Bi2Te2S, sheet
functional: PBE+D3
remark: doubtful
E_vac − E_CBM: 4.24 eV

Cs₂KLiCl₄ [P4mm, #99]
functional: PET-OMat-S (machine-learned potential)
remark: without LO-TO splitting
highest optical phonon frequency at Γ: 329 cm^-1

YAlN₂ [P3m1, #156]
functional: HSEsol
calculated lowest direct bandgap: 3.581 eV

ScInN2 [P4/mmm], -1.5% uniaxial strain along [100], other dimensions held
functional: DFT-PBEsol
min. optical phonon freq. at Γ (imag. as negative): 152.7 cm^-1

ordered Si₂.₅Sn₀.₅C₂ [R3m, #160], 4.5 GPa
functional: DFT (LDA)
mean density of states in a window of roughly ±0.2 eV centred on EF: 0.227 states/eV per atom

SnPbO2 [Cmc21], +3% biaxial strain in the (001) plane
functional: HSE06@PBE
calculated lowest direct bandgap: 2.474 eV

ScGe₂SbTe₅ [P3m1, #156], biaxially strained by -0.75% in the (0001) plane
functional: HSEsol
calculated electronic band gap: 0.66 eV

In4TeSe2S [R3m], -2.25% biaxial strain in the (0001) plane
functional: PBE+D3(BJ)
hole conductivity effective mass (directional harmonic mean): 0.283 m_e
strain energy per atom: 7.272 meV atom⁻¹
⟨σ∥⟩ (tension positive): -1.780 GPa